diamond (C), carbon self-interstitial (C_i), charge -2, atom: C with 3 C at 1.33 to 1.40 Å, bonded to the defect's own C / HSE06 ΔSCF on r2SCAN geometries (remark: such values missed their lab check) / C 1s core-level shift relative to the perfect crystal -7.29 eV